First-principles data

LAK on r2SCAN geometries gives an O atom (bonded to 1 In and 3 Zn; 2.77 Å from the defect) at an O vacancy holding two H (charge 0; as one H on metal and a hydroxyl; the missing O was bonded to 3 In; nearest metals In at 2.0 Å, In at 2.1 Å, In at 2.3 Å, Zn at 3.0 Å and Zn at 3.2 Å) in InGaZnO4 (amorphous) (remark: such values missed their lab check; a learned potential made the glass; it may ionize in a larger cell; includes a lasting rearrangement of the glass) a quadrupole coupling C_Q of ¹⁷O of -1.28 MHz.